Computed values

Cl-Si(100) surface (2×1, 1 Cl on each dimer atom), etch step Cl2(g) → Cl (on a further Si) + Cl (on a further Si and its neighbour Si), with the surface's Si-Si parted (the first reaction of Cl2 near the C-Si dimer bond of (*Si)2(*SiCl)CCl; C in place of the reacting Si atom), 1.18 nm² surface cell
functional: r2SCAN+rVV10
remark: so low a frequency is only rough
lower limit of the transition-state imaginary vibrational frequency: 134 1/cm